DFT results

tetragonal In4AuNi(001) surface in P4/mmm, tetragonal, no spin
functional: r2SCAN
E_surf: 0.90 J m⁻²

Ni3GeS in Pmc21
functional: PBEsol
magnetization M: 0.00 μB/atom

Ba3WO6 in Fm-3m, gap: G0W0, wavelength: 450, height: 90
functional: r²SCAN with the gap of G₀W₀@r²SCAN, with independent particles
largest principal refractive index at 450 nm: 2.08

tetragonal BiCa2F in P4/nmm, tetragonal, temperature: 300
functional: self-consistent phonons (a learned potential corrected by r²SCAN, on DFT's structure as the potential relaxed it when warm)
static frequency of the softest supercell mode at 300 K from SCPH with an r2SCAN-corrected MLIP: -35 1/cm
static ω of the softest cell-doubling phonon (T = 300 K, SCPH, r²SCAN-corrected ML potential): -35 1/cm
static-limit frequency of the softest q = 0 optical phonon at 300 K from SCPH with a machine-learned force field corrected to r²SCAN: 13 1/cm
SCPH static frequency of the lowest Γ-point optical mode (if polar) at 300 K with an r2SCAN-corrected MLIP: 13 1/cm
degree of anharmonicity at 300 K (SCPH, machine-learned potential corrected to r2SCAN): 0.459
volume at 300 K from SCPH with an r2SCAN-corrected machine-learned potential: 26.75 A^3/atom